Relaxed structures from a DFT study of these cases:
- a single Cu adatom on θ-TaN(0001), with a full layer of NH in the places of the next N
- a 2-atom Cu cluster on θ-TaN(0001), with a full layer of NH in the places of the next N
- a 3-atom Cu cluster on θ-TaN(0001), with a full layer of NH in the places of the next N
- a 4-atom Cu cluster on θ-TaN(0001), with a full layer of NH in the places of the next N
- a 5-atom Cu cluster on θ-TaN(0001), with a full layer of NH in the places of the next N
- a 6-atom Cu cluster on θ-TaN(0001), with a full layer of NH in the places of the next N

They can include metastable forms and reference structures, such as a clean host or a free molecule. Learned potentials proposed many of the starting structures, and made any amorphous part.

A slab (CuH12N48Ta48), relaxed in PBEsol with the first 36 atoms held:
109
Lattice="10.1499 0 0 -5.0749 8.79 0 0 0 29.4" pbc="T T F"
Ta 0 0 2
Ta 5.075 0 2
Ta 2.537 1.465 2
Ta 7.612 1.465 2
Ta 0 2.93 2
Ta 5.075 2.93 2
Ta -2.538 4.395 2
Ta 2.537 4.395 2
Ta 0 5.86 2
Ta 5.075 5.86 2
Ta -2.538 7.325 2
Ta 2.537 7.325 2
N 3.383 0 3.44
N 8.458 0 3.44
N 0.846 1.465 3.44
N 5.921 1.465 3.44
N -1.692 2.93 3.44
N 3.383 2.93 3.44
N 0.846 4.395 3.44
N 5.921 4.395 3.44
N -1.692 5.86 3.44
N 3.383 5.86 3.44
N -4.229 7.325 3.44
N 0.846 7.325 3.44
Ta 0 0 4.88
Ta 5.075 0 4.88
Ta 2.537 1.465 4.88
Ta 7.612 1.465 4.88
Ta 0 2.93 4.88
Ta 5.075 2.93 4.88
Ta -2.538 4.395 4.88
Ta 2.537 4.395 4.88
Ta 0 5.86 4.88
Ta 5.075 5.86 4.88
Ta -2.538 7.325 4.88
Ta 2.537 7.325 4.88
N 3.387 0 6.31
N 8.456 0 6.312
N 0.846 1.464 6.307
N 5.921 1.463 6.312
N 3.383 2.931 6.307
N 8.456 2.927 6.31
N 0.845 4.395 6.307
N 5.92 4.395 6.307
N -1.692 5.859 6.307
N 3.381 5.863 6.31
N -4.229 7.326 6.307
N 0.847 7.327 6.312
Ta -0.001 0 7.756
Ta 5.079 0 7.767
Ta 2.541 1.466 7.755
Ta 7.61 1.461 7.767
Ta -0.001 2.927 7.755
Ta 5.075 2.929 7.756
Ta 2.535 4.398 7.755
Ta 7.61 4.393 7.755
Ta 0 5.861 7.756
Ta 5.074 5.863 7.755
Ta -2.534 7.324 7.755
Ta 2.535 7.329 7.767
N 3.395 0 9.163
N 8.459 0 9.172
N 0.852 1.464 9.154
N 5.92 1.466 9.172
N 3.381 2.936 9.154
N 8.452 2.92 9.163
N 0.841 4.39 9.154
N 5.916 4.4 9.154
N -1.694 5.854 9.154
N 3.377 5.87 9.163
N -4.223 7.326 9.154
N 0.845 7.324 9.172
Ta 0.014 0 10.597
Ta 5.06 0 10.644
Ta 2.545 1.467 10.608
Ta 7.62 1.478 10.644
Ta -0.002 2.922 10.608
Ta 5.068 2.942 10.597
Ta 2.532 4.401 10.608
Ta 7.607 4.389 10.608
Ta -0.007 5.848 10.597
Ta 5.073 5.868 10.608
Ta -2.53 7.323 10.608
Ta 2.545 7.312 10.644
N 0.854 1.463 11.839
N 3.381 2.939 11.839
N 0.839 4.389 11.839
N 5.915 4.401 11.839
N -1.694 5.852 11.839
N -4.221 7.327 11.839
N 3.366 0 11.854
N 8.534 0 11.944
N 5.883 1.531 11.944
N -1.684 2.945 11.854
N 3.391 5.845 11.854
N 0.807 7.259 11.944
Cu 6.766 0 12.751
H 9.048 0 12.835
H 5.625 1.976 12.835
H 0.55 6.814 12.835
H 3.344 -0.001 12.873
H 0.883 1.475 12.86
H -1.673 2.962 12.873
H 3.354 2.956 12.86
H 0.836 4.356 12.86
H 5.911 4.432 12.86
H -1.721 5.832 12.86
H 3.402 5.826 12.873
H -4.192 7.313 12.86

A slab (CuH12N48Ta48, net moment 2.2 μB), relaxed in r2SCAN+rVV10 with the first 36 atoms held:
109
Lattice="10.1499 0 0 -5.0749 8.79 0 0 0 29.4" pbc="T T F"
Ta 0 0 2
Ta 5.075 0 2
Ta 2.537 1.465 2
Ta 7.612 1.465 2
Ta 0 2.93 2
Ta 5.075 2.93 2
Ta -2.538 4.395 2
Ta 2.537 4.395 2
Ta 0 5.86 2
Ta 5.075 5.86 2
Ta -2.538 7.325 2
Ta 2.537 7.325 2
N 3.383 0 3.44
N 8.458 0 3.44
N 0.846 1.465 3.44
N 5.921 1.465 3.44
N -1.692 2.93 3.44
N 3.383 2.93 3.44
N 0.846 4.395 3.44
N 5.921 4.395 3.44
N -1.692 5.86 3.44
N 3.383 5.86 3.44
N -4.229 7.325 3.44
N 0.846 7.325 3.44
Ta 0 0 4.88
Ta 5.075 0 4.88
Ta 2.537 1.465 4.88
Ta 7.612 1.465 4.88
Ta 0 2.93 4.88
Ta 5.075 2.93 4.88
Ta -2.538 4.395 4.88
Ta 2.537 4.395 4.88
Ta 0 5.86 4.88
Ta 5.075 5.86 4.88
Ta -2.538 7.325 4.88
Ta 2.537 7.325 4.88
N 3.387 0 6.316
N 8.457 0 6.317
N 0.846 1.464 6.313
N 5.921 1.463 6.317
N 3.383 2.931 6.313
N 8.456 2.927 6.315
N 0.845 4.395 6.312
N 5.92 4.395 6.313
N -1.692 5.859 6.313
N 3.381 5.863 6.316
N -4.229 7.326 6.313
N 0.846 7.327 6.317
Ta 5.079 0 7.778
Ta 10.148 0 7.767
Ta 2.541 1.466 7.767
Ta 7.609 1.462 7.777
Ta -0.001 2.927 7.766
Ta 5.076 2.929 7.768
Ta 2.535 4.398 7.766
Ta 7.61 4.392 7.766
Ta 0.001 5.861 7.768
Ta 5.074 5.863 7.766
Ta -2.534 7.324 7.767
Ta 2.535 7.328 7.777
N 3.397 0 9.181
N 8.46 0 9.187
N 0.851 1.464 9.171
N 5.919 1.466 9.188
N 3.381 2.935 9.17
N 8.453 2.92 9.179
N 0.841 4.39 9.17
N 5.916 4.4 9.17
N -1.694 5.855 9.17
N 3.378 5.87 9.179
N -4.224 7.326 9.171
N 0.844 7.324 9.188
Ta 0.001 0 10.619
Ta 2.553 1.476 10.633
Ta -0.006 2.923 10.633
Ta 5.069 2.943 10.622
Ta 2.534 4.406 10.632
Ta 7.609 4.385 10.632
Ta -0.006 5.847 10.622
Ta 5.068 5.867 10.633
Ta -2.522 7.314 10.633
Ta 5.062 0 10.668
Ta 7.618 1.476 10.668
Ta 2.543 7.314 10.668
N 3.358 0 11.878
N 0.86 1.456 11.861
N -1.684 2.942 11.882
N 3.379 2.94 11.865
N 0.842 4.385 11.865
N 5.917 4.405 11.865
N 3.391 5.848 11.882
N -1.696 5.85 11.865
N -4.215 7.334 11.861
N 8.526 0 11.97
N 5.886 1.53 11.971
N 0.811 7.26 11.971
Cu 6.756 0 12.825
H 3.319 0 12.888
H 9.035 0 12.854
H 0.89 1.459 12.873
H 5.64 1.97 12.858
H 3.347 2.946 12.877
H -1.669 2.968 12.893
H 0.842 4.351 12.877
H 5.917 4.439 12.877
H -1.728 5.844 12.877
H 3.406 5.822 12.893
H 0.565 6.82 12.858
H -4.185 7.331 12.873

A slab (CuH12N48Ta48), relaxed in RPBE with the first 36 atoms held:
109
Lattice="10.1499 0 0 -5.0749 8.79 0 0 0 29.4" pbc="T T F"
Ta 0 0 2
Ta 5.075 0 2
Ta 2.537 1.465 2
Ta 7.612 1.465 2
Ta 0 2.93 2
Ta 5.075 2.93 2
Ta -2.538 4.395 2
Ta 2.537 4.395 2
Ta 0 5.86 2
Ta 5.075 5.86 2
Ta -2.538 7.325 2
Ta 2.537 7.325 2
N 3.383 0 3.44
N 8.458 0 3.44
N 0.846 1.465 3.44
N 5.921 1.465 3.44
N -1.692 2.93 3.44
N 3.383 2.93 3.44
N 0.846 4.395 3.44
N 5.921 4.395 3.44
N -1.692 5.86 3.44
N 3.383 5.86 3.44
N -4.229 7.325 3.44
N 0.846 7.325 3.44
Ta 0 0 4.88
Ta 5.075 0 4.88
Ta 2.537 1.465 4.88
Ta 7.612 1.465 4.88
Ta 0 2.93 4.88
Ta 5.075 2.93 4.88
Ta -2.538 4.395 4.88
Ta 2.537 4.395 4.88
Ta 0 5.86 4.88
Ta 5.075 5.86 4.88
Ta -2.538 7.325 4.88
Ta 2.537 7.325 4.88
N 3.387 0 6.337
N 8.456 0 6.339
N 0.846 1.465 6.334
N 5.922 1.463 6.339
N 3.383 2.931 6.334
N 8.456 2.927 6.337
N 0.845 4.395 6.334
N 5.92 4.395 6.334
N -1.692 5.859 6.334
N 3.381 5.863 6.337
N -4.229 7.325 6.334
N 0.847 7.327 6.339
Ta -0.001 0 7.812
Ta 5.079 0 7.824
Ta 2.54 1.465 7.811
Ta 7.61 1.461 7.824
Ta -0.002 2.927 7.811
Ta 5.075 2.929 7.812
Ta 2.536 4.397 7.811
Ta 7.611 4.393 7.811
Ta 0 5.861 7.812
Ta 5.073 5.863 7.811
Ta -2.535 7.325 7.811
Ta 2.535 7.329 7.824
N 3.396 0 9.246
N 0.851 1.464 9.235
N 3.382 2.936 9.235
N 8.452 2.919 9.246
N 0.841 4.391 9.235
N 5.916 4.399 9.235
N -1.693 5.854 9.235
N 3.377 5.871 9.246
N -4.223 7.327 9.235
N 8.459 0 9.254
N 5.92 1.466 9.254
N 0.845 7.324 9.255
Ta 0.011 0 10.708
Ta 2.545 1.467 10.718
Ta -0.003 2.922 10.718
Ta 5.069 2.94 10.709
Ta 2.532 4.401 10.718
Ta 7.607 4.389 10.718
Ta -0.006 5.85 10.709
Ta 5.072 5.868 10.718
Ta -2.53 7.323 10.718
Ta 5.065 0 10.765
Ta 7.617 1.474 10.764
Ta 2.542 7.316 10.765
N 3.365 0 11.993
N 0.855 1.464 11.975
N -1.683 2.946 11.993
N 3.379 2.939 11.975
N 0.84 4.387 11.975
N 5.915 4.403 11.975
N 3.392 5.844 11.993
N -1.696 5.851 11.975
N -4.22 7.326 11.975
N 8.532 0 12.09
N 5.884 1.529 12.09
N 0.809 7.261 12.09
H 3.333 0 13.009
Cu 6.766 0 13.024
H 9.039 0 12.981
H 0.88 1.476 12.992
H 5.63 1.968 12.981
H -1.666 2.974 13.009
H 3.356 2.955 12.992
H 0.838 4.359 12.992
H 5.913 4.431 12.993
H -1.719 5.836 12.992
H 3.408 5.816 13.009
H 0.556 6.822 12.981
H -4.194 7.314 12.993

A slab (Cu2H12N48Ta48), relaxed in PBEsol with the first 36 atoms held:
110
Lattice="10.1499 0 0 -5.0749 8.79 0 0 0 29.4" pbc="T T F"
Ta 0 0 2
Ta 5.075 0 2
Ta 2.537 1.465 2
Ta 7.612 1.465 2
Ta 0 2.93 2
Ta 5.075 2.93 2
Ta -2.538 4.395 2
Ta 2.537 4.395 2
Ta 0 5.86 2
Ta 5.075 5.86 2
Ta -2.538 7.325 2
Ta 2.537 7.325 2
N 3.383 0 3.44
N 8.458 0 3.44
N 0.846 1.465 3.44
N 5.921 1.465 3.44
N -1.692 2.93 3.44
N 3.383 2.93 3.44
N 0.846 4.395 3.44
N 5.921 4.395 3.44
N -1.692 5.86 3.44
N 3.383 5.86 3.44
N -4.229 7.325 3.44
N 0.846 7.325 3.44
Ta 0 0 4.88
Ta 5.075 0 4.88
Ta 2.537 1.465 4.88
Ta 7.612 1.465 4.88
Ta 0 2.93 4.88
Ta 5.075 2.93 4.88
Ta -2.538 4.395 4.88
Ta 2.537 4.395 4.88
Ta 0 5.86 4.88
Ta 5.075 5.86 4.88
Ta -2.538 7.325 4.88
Ta 2.537 7.325 4.88
N 3.388 0 6.309
N 8.455 0.001 6.311
N 0.847 1.465 6.305
N 5.921 1.465 6.315
N 3.388 2.93 6.309
N 8.455 2.929 6.311
N 0.845 4.396 6.304
N 5.919 4.392 6.312
N -1.693 5.857 6.308
N 3.382 5.863 6.308
N 0.845 7.328 6.312
N 5.92 7.324 6.304
Ta 0.001 0 7.748
Ta 0.001 2.93 7.749
Ta 5.079 0.002 7.771
Ta 2.544 1.465 7.753
Ta 7.607 1.465 7.765
Ta 5.079 2.928 7.771
Ta 2.539 4.397 7.752
Ta 7.607 4.392 7.762
Ta -0.003 5.86 7.754
Ta 5.072 5.86 7.754
Ta -2.536 7.322 7.752
Ta 2.532 7.328 7.762
N 0.858 1.465 9.146
N 0.842 4.393 9.146
N 5.917 7.327 9.146
N 8.46 0.003 9.162
N 5.926 1.465 9.191
N -1.69 2.927 9.162
N 3.389 2.933 9.16
N 5.916 4.394 9.172
N -1.7 5.841 9.159
N 3.375 5.879 9.159
N 0.841 7.326 9.172
N -1.686 8.787 9.16
Ta 0.015 -0.001 10.588
Ta 2.537 1.465 10.602
Ta 7.691 1.465 10.626
Ta 0.015 2.93 10.588
Ta 2.531 4.41 10.596
Ta 7.607 4.392 10.643
Ta -0.012 5.855 10.6
Ta 5.063 5.864 10.599
Ta -2.544 7.31 10.596
Ta 2.532 7.328 10.644
Ta 5.049 -0.001 10.658
Ta 5.049 2.93 10.658
N 0.851 1.464 11.832
N 3.327 2.962 11.841
N 0.844 4.397 11.832
N -1.692 5.864 11.848
N 3.383 5.856 11.848
N 5.918 7.323 11.831
N -1.748 8.758 11.841
N -1.622 2.955 11.94
N 5.893 4.439 11.923
N 0.818 7.282 11.923
N 3.454 8.765 11.94
N 5.436 1.465 12.262
Cu 6.778 0.226 12.753
Cu 6.775 2.709 12.752
H -1.087 2.949 12.816
H 3.991 8.776 12.815
H 0.907 1.465 12.852
H 4.644 1.465 12.914
H 3.285 3.02 12.859
H 0.874 4.388 12.853
H 5.733 4.787 12.876
H -1.696 5.865 12.868
H 3.381 5.856 12.868
H 0.654 6.936 12.877
H -4.202 7.332 12.852
H -1.792 8.7 12.859

A slab (Cu2H12N48Ta48), relaxed in PBEsol with the first 36 atoms held:
110
Lattice="10.1499 0 0 -5.0749 8.79 0 0 0 29.4" pbc="T T F"
Ta 0 0 2
Ta 5.075 0 2
Ta 2.537 1.465 2
Ta 7.612 1.465 2
Ta 0 2.93 2
Ta 5.075 2.93 2
Ta -2.538 4.395 2
Ta 2.537 4.395 2
Ta 0 5.86 2
Ta 5.075 5.86 2
Ta -2.538 7.325 2
Ta 2.537 7.325 2
N 3.383 0 3.44
N 8.458 0 3.44
N 0.846 1.465 3.44
N 5.921 1.465 3.44
N -1.692 2.93 3.44
N 3.383 2.93 3.44
N 0.846 4.395 3.44
N 5.921 4.395 3.44
N -1.692 5.86 3.44
N 3.383 5.86 3.44
N -4.229 7.325 3.44
N 0.846 7.325 3.44
Ta 0 0 4.88
Ta 5.075 0 4.88
Ta 2.537 1.465 4.88
Ta 7.612 1.465 4.88
Ta 0 2.93 4.88
Ta 5.075 2.93 4.88
Ta -2.538 4.395 4.88
Ta 2.537 4.395 4.88
Ta 0 5.86 4.88
Ta 5.075 5.86 4.88
Ta -2.538 7.325 4.88
Ta 2.537 7.325 4.88
N 3.387 0 6.31
N 8.456 0.001 6.313
N 0.847 1.464 6.307
N 5.923 1.464 6.313
N 3.384 2.93 6.307
N 8.456 2.926 6.311
N 0.845 4.394 6.306
N 5.919 4.396 6.307
N -1.693 5.859 6.306
N 3.381 5.863 6.309
N -4.23 7.326 6.307
N 0.846 7.326 6.311
Ta -0.002 0.003 7.756
Ta 5.081 -0.001 7.765
Ta 2.543 1.465 7.755
Ta 7.611 1.464 7.771
Ta -0.002 2.926 7.755
Ta 5.078 2.93 7.756
Ta 2.536 4.397 7.753
Ta 7.609 4.392 7.755
Ta -0.001 5.858 7.753
Ta 5.072 5.865 7.755
Ta -2.536 7.325 7.753
Ta 2.533 7.33 7.765
N 0.841 4.39 9.15
N -1.694 5.854 9.15
N 3.395 0 9.161
N 8.45 0.013 9.181
N 0.856 1.464 9.155
N 5.936 1.465 9.181
N 3.386 2.934 9.152
N 8.449 2.914 9.169
N 5.914 4.404 9.155
N 3.377 5.87 9.161
N -4.228 7.33 9.152
N 0.84 7.316 9.166
Ta 0.013 0.011 10.6
Ta 2.552 1.466 10.61
Ta 0.008 2.919 10.605
Ta 5.078 2.948 10.6
Ta 2.533 4.398 10.604
Ta 7.599 4.397 10.605
Ta -0.013 5.839 10.598
Ta 5.067 5.873 10.61
Ta -2.534 7.323 10.604
Ta 2.53 7.31 10.638
Ta -0.01 8.776 10.638
Ta 7.623 1.484 10.674
N 0.856 1.463 11.838
N 3.381 2.941 11.838
N 0.849 4.387 11.84
N 5.913 4.404 11.838
N 3.384 5.843 11.849
N -1.701 5.859 11.84
N -4.219 7.329 11.838
N -1.707 8.783 11.849
N 5.816 1.483 11.933
N -1.637 3.026 11.942
N 0.809 7.262 11.937
N 3.45 8.708 11.933
H 5.437 1.826 12.829
H -1.319 3.556 12.781
H 0.555 6.824 12.837
H 3.937 8.556 12.83
H 0.847 1.47 12.861
H 3.348 2.967 12.859
H 0.894 4.368 12.861
H 5.924 4.4 12.861
H 3.394 5.824 12.869
H -1.739 5.887 12.861
H -4.181 7.313 12.859
Cu 1.667 8.744 12.895
H -1.726 8.781 12.869
Cu 7.856 1.905 13.386

A slab (Cu2H12N48Ta48, net moment 3.7 μB), relaxed in r2SCAN+rVV10 with the first 36 atoms held:
110
Lattice="10.1499 0 0 -5.0749 8.79 0 0 0 29.4" pbc="T T F"
Ta 0 0 2
Ta 5.075 0 2
Ta 2.537 1.465 2
Ta 7.612 1.465 2
Ta 0 2.93 2
Ta 5.075 2.93 2
Ta -2.538 4.395 2
Ta 2.537 4.395 2
Ta 0 5.86 2
Ta 5.075 5.86 2
Ta -2.538 7.325 2
Ta 2.537 7.325 2
N 3.383 0 3.44
N 8.458 0 3.44
N 0.846 1.465 3.44
N 5.921 1.465 3.44
N -1.692 2.93 3.44
N 3.383 2.93 3.44
N 0.846 4.395 3.44
N 5.921 4.395 3.44
N -1.692 5.86 3.44
N 3.383 5.86 3.44
N -4.229 7.325 3.44
N 0.846 7.325 3.44
Ta 0 0 4.88
Ta 5.075 0 4.88
Ta 2.537 1.465 4.88
Ta 7.612 1.465 4.88
Ta 0 2.93 4.88
Ta 5.075 2.93 4.88
Ta -2.538 4.395 4.88
Ta 2.537 4.395 4.88
Ta 0 5.86 4.88
Ta 5.075 5.86 4.88
Ta -2.538 7.325 4.88
Ta 2.537 7.325 4.88
N 3.388 0 6.315
N 8.455 0.001 6.317
N 0.847 1.465 6.311
N 5.921 1.465 6.321
N 3.388 2.93 6.315
N 8.455 2.929 6.316
N 0.845 4.396 6.31
N 5.92 4.392 6.318
N -1.693 5.857 6.314
N 3.382 5.863 6.314
N 0.844 7.328 6.318
N 5.92 7.324 6.31
Ta 0 0 7.76
Ta 5.078 0.002 7.784
Ta 2.544 1.465 7.764
Ta 7.606 1.465 7.777
Ta 0.001 2.93 7.761
Ta 5.079 2.928 7.783
Ta 2.539 4.397 7.763
Ta 7.607 4.391 7.773
Ta -0.002 5.86 7.766
Ta 5.072 5.86 7.766
Ta -2.536 7.322 7.763
Ta 2.532 7.328 7.773
N 8.458 0.003 9.18
N 0.857 1.465 9.164
N 5.924 1.465 9.209
N 3.389 2.933 9.177
N 8.459 2.926 9.18
N 0.843 4.394 9.163
N 5.917 4.394 9.189
N -1.699 5.842 9.175
N 3.376 5.878 9.175
N 0.842 7.327 9.19
N 5.917 7.326 9.164
N -1.687 8.787 9.178
Ta 0.011 0 10.61
Ta 2.539 1.467 10.626
Ta 0.014 2.932 10.612
Ta 2.533 4.412 10.62
Ta -0.011 5.856 10.623
Ta 5.063 5.863 10.624
Ta -2.542 7.307 10.62
Ta 5.05 -0.001 10.685
Ta 7.688 1.465 10.655
Ta 5.05 2.932 10.685
Ta 7.609 4.391 10.669
Ta 2.531 7.328 10.668
N 0.851 1.462 11.856
N 3.324 2.962 11.867
N 0.845 4.397 11.858
N -1.691 5.864 11.875
N 3.384 5.856 11.876
N -4.23 7.326 11.856
N -1.755 8.758 11.866
N -1.619 2.956 11.971
N 5.897 4.436 11.953
N 0.82 7.284 11.952
N 3.455 8.762 11.969
N 5.448 1.465 12.292
Cu 6.785 0.229 12.82
Cu 6.785 2.702 12.818
H -1.097 2.95 12.844
H 3.98 8.764 12.84
H 0.901 1.456 12.868
H 4.669 1.464 12.942
H 3.27 3.013 12.876
H 0.873 4.388 12.87
H 5.737 4.782 12.897
H -1.696 5.875 12.887
H 3.383 5.853 12.888
H 0.663 6.94 12.897
H -4.2 7.339 12.868
H -1.812 8.705 12.875

A slab (Cu2H12N48Ta48), relaxed in RPBE with the first 36 atoms held:
110
Lattice="10.1499 0 0 -5.0749 8.79 0 0 0 29.4" pbc="T T F"
Ta 0 0 2
Ta 5.075 0 2
Ta 2.537 1.465 2
Ta 7.612 1.465 2
Ta 0 2.93 2
Ta 5.075 2.93 2
Ta -2.538 4.395 2
Ta 2.537 4.395 2
Ta 0 5.86 2
Ta 5.075 5.86 2
Ta -2.538 7.325 2
Ta 2.537 7.325 2
N 3.383 0 3.44
N 8.458 0 3.44
N 0.846 1.465 3.44
N 5.921 1.465 3.44
N -1.692 2.93 3.44
N 3.383 2.93 3.44
N 0.846 4.395 3.44
N 5.921 4.395 3.44
N -1.692 5.86 3.44
N 3.383 5.86 3.44
N -4.229 7.325 3.44
N 0.846 7.325 3.44
Ta 0 0 4.88
Ta 5.075 0 4.88
Ta 2.537 1.465 4.88
Ta 7.612 1.465 4.88
Ta 0 2.93 4.88
Ta 5.075 2.93 4.88
Ta -2.538 4.395 4.88
Ta 2.537 4.395 4.88
Ta 0 5.86 4.88
Ta 5.075 5.86 4.88
Ta -2.538 7.325 4.88
Ta 2.537 7.325 4.88
N 3.388 0 6.337
N 8.455 0.001 6.339
N 0.847 1.465 6.332
N 5.921 1.465 6.343
N 3.388 2.93 6.337
N 8.455 2.929 6.339
N 0.845 4.396 6.332
N 5.92 4.392 6.339
N -1.693 5.857 6.335
N 3.382 5.862 6.335
N 0.845 7.328 6.339
N 5.92 7.324 6.332
Ta 0 0 7.804
Ta 5.078 0.002 7.828
Ta 2.544 1.465 7.808
Ta 7.606 1.465 7.823
Ta 0 2.93 7.804
Ta 5.078 2.928 7.828
Ta 2.539 4.397 7.807
Ta 7.607 4.391 7.818
Ta -0.003 5.86 7.81
Ta 5.072 5.86 7.81
Ta -2.536 7.323 7.807
Ta 2.532 7.329 7.818
N 8.456 0.006 9.247
N 0.858 1.465 9.227
N 3.391 2.933 9.244
N 8.456 2.924 9.247
N 0.842 4.393 9.227
N -1.7 5.841 9.24
N 3.375 5.879 9.24
N 5.917 7.327 9.227
N -1.684 8.787 9.244
N 5.926 1.465 9.272
N 5.917 4.393 9.255
N 0.842 7.327 9.255
Ta 0.013 0 10.697
Ta 2.54 1.465 10.712
Ta 0.013 2.93 10.697
Ta 2.533 4.409 10.705
Ta -0.011 5.855 10.707
Ta 5.064 5.865 10.707
Ta -2.542 7.311 10.705
Ta 5.057 0.003 10.783
Ta 7.679 1.465 10.754
Ta 5.057 2.926 10.784
Ta 7.606 4.389 10.759
Ta 2.531 7.331 10.759
N 0.852 1.465 11.964
N 3.322 2.965 11.978
N 0.845 4.396 11.962
N -1.692 5.864 11.983
N 3.383 5.856 11.983
N 5.92 7.324 11.962
N -1.753 8.755 11.978
N -1.617 2.957 12.084
N 5.893 4.445 12.062
N 0.818 7.275 12.062
N 3.458 8.763 12.085
N 5.437 1.465 12.439
Cu 6.79 0.224 13.015
H 0.899 1.465 12.982
Cu 6.79 2.706 13.015
H -1.091 2.955 12.961
H 3.267 3.021 12.992
H 0.874 4.388 12.981
H 5.736 4.787 13.014
H 3.386 5.846 13.001
H -1.689 5.873 13.001
H 0.66 6.933 13.014
H -4.201 7.332 12.981
H -1.809 8.699 12.993
H 3.984 8.764 12.961
H 4.647 1.465 13.084

A slab (Cu3H12N48Ta48), relaxed in PBEsol with the first 36 atoms held:
111
Lattice="10.1499 0 0 -5.0749 8.79 0 0 0 29.4" pbc="T T F"
Ta 0 0 2
Ta 5.075 0 2
Ta 2.537 1.465 2
Ta 7.612 1.465 2
Ta 0 2.93 2
Ta 5.075 2.93 2
Ta -2.538 4.395 2
Ta 2.537 4.395 2
Ta 0 5.86 2
Ta 5.075 5.86 2
Ta -2.538 7.325 2
Ta 2.537 7.325 2
N 3.383 0 3.44
N 8.458 0 3.44
N 0.846 1.465 3.44
N 5.921 1.465 3.44
N -1.692 2.93 3.44
N 3.383 2.93 3.44
N 0.846 4.395 3.44
N 5.921 4.395 3.44
N -1.692 5.86 3.44
N 3.383 5.86 3.44
N -4.229 7.325 3.44
N 0.846 7.325 3.44
Ta 0 0 4.88
Ta 5.075 0 4.88
Ta 2.537 1.465 4.88
Ta 7.612 1.465 4.88
Ta 0 2.93 4.88
Ta 5.075 2.93 4.88
Ta -2.538 4.395 4.88
Ta 2.537 4.395 4.88
Ta 0 5.86 4.88
Ta 5.075 5.86 4.88
Ta -2.538 7.325 4.88
Ta 2.537 7.325 4.88
N 3.384 0.001 6.31
N 8.459 0 6.307
N 0.849 1.465 6.309
N 5.919 1.466 6.311
N -1.691 2.93 6.308
N 3.385 2.929 6.311
N 0.845 4.395 6.307
N 5.919 4.392 6.31
N -1.692 5.859 6.307
N 3.382 5.861 6.307
N 0.844 7.327 6.309
N 5.92 7.324 6.307
Ta 0.003 0 7.755
Ta 5.072 0.004 7.763
Ta 2.543 1.464 7.764
Ta 7.612 1.467 7.755
Ta 0.005 2.931 7.756
Ta 5.074 2.928 7.768
Ta 2.539 4.395 7.755
Ta 7.611 4.391 7.756
Ta -0.002 5.862 7.754
Ta 5.073 5.856 7.756
Ta -2.539 7.323 7.755
Ta 2.536 7.33 7.755
N 8.463 0.003 9.151
N 0.86 1.464 9.163
N 5.917 1.473 9.176
N -1.684 2.933 9.153
N 3.391 2.93 9.178
N 0.847 4.401 9.152
N 5.913 4.382 9.17
N -1.698 5.855 9.153
N 3.381 5.866 9.154
N 0.839 7.336 9.161
N 5.918 7.317 9.153
N -1.698 8.781 9.168
Ta 2.535 1.453 10.637
Ta 7.627 1.473 10.594
Ta 0.011 2.931 10.613
Ta 2.537 4.411 10.591
Ta 7.616 4.385 10.609
Ta -0.005 5.866 10.607
Ta 5.064 5.856 10.607
Ta -2.551 7.305 10.6
Ta 2.533 7.334 10.611
Ta -5.069 8.788 10.607
Ta -0.008 8.784 10.63
Ta 5.078 2.937 10.667
N 8.462 0.002 11.836
N -1.679 2.928 11.838
N 0.846 4.401 11.837
N -1.692 5.854 11.845
N 3.375 5.868 11.837
N 0.85 7.315 11.847
N 5.915 7.321 11.845
N 5.983 1.415 11.886
N 0.83 1.463 11.851
N 3.316 2.956 11.898
N -1.704 8.746 11.932
N 5.965 4.459 11.956
H 3.018 3.282 12.829
H 6.212 5.025 12.795
H -1.957 8.218 12.784
H 8.479 0.002 12.856
H 6.291 1.26 12.856
H 0.828 1.462 12.871
H 8.457 2.925 12.86
H 0.829 4.421 12.857
H -1.654 5.817 12.865
H 3.378 5.864 12.859
H 0.846 7.315 12.868
H 5.869 7.354 12.866
Cu 4.043 1.353 13.117
Cu 5.35 3.294 13.385
Cu 4.664 2.103 15.211
